Calculated properties

According to PBEsol, DyPtBi in F-43m (+3.6% biaxial strain in the (001) plane) has a ρ of 12.19 g/cc, an average nearest-neighbor distance ⟨dNN⟩ of 2.929 Å, a min. Dy–1NN distance of 2.929 Å, a maximum first-shell bond length around dysprosium of 2.929 Å and an out-of-plane strain ε⊥ for the (001) orientation of -2.852 %.
According to PBEsol, RuCoTiSi6 in I4mm has a ρ of 4.808 g/cc, an average nearest-neighbor distance ⟨dNN⟩ of 2.400 Å, a unit cell dimension a of 3.561 Å, a lattice constant c of 20.51 Å and an average Ti-site bond length (8 nearest neighbors) of 2.621 Å.
According to PBEsol, Ni2OTe in P3m1, #156 has a ρ of 7.341 g/cc, an average nearest-neighbor distance ⟨dNN⟩ of 2.028 Å, a unit cell dimension a of 3.415 Å, a lattice constant c of 5.845 Å and an average distance from the Ni site to its first coordination shell of 1.941 Å.
Experimentally, ZrCo6Ge6 (P6/mmm) has a density of 8.45 g/cm³ and a = 5.061, c = 7.808 Å (single crystal, X-ray diffraction). According to PBEsol, ZrCo6Ge6 in P6/mmm, #191 has a ρ of 8.815 g/cc, an average nearest-neighbor distance ⟨dNN⟩ of 2.427 Å, a unit cell dimension a of 4.991 Å, a lattice constant c of 7.690 Å and an average Zr-site bond length (20 nearest neighbors) of 3.015 Å.
According to PBE+D3(BJ), PtReS3Se in P3m1, #156 has a ρ of 8.507 g/cc, an average nearest-neighbor distance ⟨dNN⟩ of 2.429 Å, a unit cell dimension a of 3.276 Å, a lattice constant c of 11.69 Å and an average Pt-site bond length (6 nearest neighbors) of 2.498 Å.
According to r2SCAN, Au4InSb in R3 has a ρ of 13.88 g/cc, an average nearest-neighbor distance ⟨dNN⟩ of 2.832 Å, a unit cell dimension a of 5.629 Å, a lattice constant c of 13.39 Å and an average Sb-site bond length (16 nearest neighbors) of 3.318 Å.
At the rVV10 level, TaSTe in P-6m2 shows a ρ of 8.014 g/cc, an average nearest-neighbor distance ⟨dNN⟩ of 2.677 Å, a unit cell dimension a of 3.497 Å, a lattice constant c of 13.33 Å and an average Ta-site bond length (6 nearest neighbors) of 2.677 Å.
According to PBEsol, ordered Mg0.2Hg0.6Zn0.2Te in Cm, #8 has a ρ of 6.693 g/cc, an average nearest-neighbor distance ⟨dNN⟩ of 2.736 Å, a unit cell dimension a of 14.99 Å, a unit-cell edge length b of 4.542 Å, a lattice constant c of 11.11 Å and an angle between the a and c axes of the conventional cell of 119.3 °.
According to rVV10, InGaSeTe2 in R3m, #160 has a ρ of 6.048 g/cc, an average nearest-neighbor distance ⟨dNN⟩ of 2.885 Å, a unit cell dimension a of 4.191 Å, a lattice constant c of 28.09 Å and an average Ga-site bond length (6 nearest neighbors) of 2.904 Å.
At the PBEsol level, Ti2CN in Cm shows a ρ of 5.271 g/cc, an average nearest-neighbor distance ⟨dNN⟩ of 2.110 Å, a unit cell dimension a of 15.60 Å, a unit-cell edge length b of 3.005 Å, a lattice constant c of 5.205 Å and an angle between the a and c axes of the conventional cell of 109.5 °.
According to PBEsol, ordered CaZr0.5Ti0.5O3 in P4/mmm, #123 has a ρ of 4.147 g/cc, an average nearest-neighbor distance ⟨dNN⟩ of 2.104 Å, a unit cell dimension a of 3.992 Å, a lattice constant c of 7.919 Å and an average Ca-site bond length (12 nearest neighbors) of 2.817 Å.
Experiment gives InSb (F-43m) a density of 5770 kg/m³ (cubic -43m) and a = 6.48 Å (cubic). According to r2SCAN, zinc blende indium(III) antimonide has a ρ of 5.571 g/cc, an average nearest-neighbor distance ⟨dNN⟩ of 2.840 Å, a unit cell dimension a of 6.558 Å and a minimum pair distance r_min around In sites of 2.840 Å.
As measured, Si (Fd-3m) has a density of 2.33 g/cm³ (bulk). At the rev-vdW-DF2 level, body-centered cubic elemental silicon in Im-3m, #229 shows a ρ of 3.116 g/cc, an average nearest-neighbor distance ⟨dNN⟩ of 2.689 Å, a unit cell dimension a of 3.105 Å and a minimum pair distance r_min around Si sites of 2.689 Å.
According to PBE, ordered Sr0.5Ba0.5ZrO3 in Fm-3m, #225 has a ρ of 5.632 g/cc, an average nearest-neighbor distance ⟨dNN⟩ of 2.275 Å, a unit cell dimension a of 8.404 Å and an average Zr-site bond length (6 nearest neighbors) of 2.101 Å.
At the PBE level, Zr2TiC3 in I4/mmm shows a ρ of 6.039 g/cc, an average nearest-neighbor distance ⟨dNN⟩ of 2.234 Å, a unit cell dimension a of 3.263 Å, a lattice constant c of 13.76 Å and an average Ti-site bond length (6 nearest neighbors) of 2.278 Å.
At the PBEsol level, Nb4Te3 in R-3m, #166 shows a ρ of 8.744 g/cc, an average nearest-neighbor distance ⟨dNN⟩ of 2.784 Å, a unit cell dimension a of 3.362 Å, a lattice constant c of 43.92 Å and an average distance from the Nb site to its first coordination shell of 2.791 Å.